Simulation summary

bare Mo(110), surface Mo atom (bonded to 10 Mo, and to Br of the adsorbate; level with the adsorbate-free surface's top heavy atom; one of 3 alike) beside adsorbed atomic Br, coverage 0.89 per nm² by PBEsol ΔSCF on r²SCAN+rVV10 geometries => Mo 3d5/2 BE (vs. E_F, one-point calibration to experiment) 227.71 eV, Mo 3d5/2 binding energy shift relative to the substrate peak -0.19 eV